First-principles data

formula, symmetry, functional, average electronic part of the relative permittivity, n_∞ (orientational average)
orthorhombic BaHgSe2, No. 38, LDA, 7.870, 2.805
Rb2PdSe2, Immm, r2SCAN, 5.667, 2.380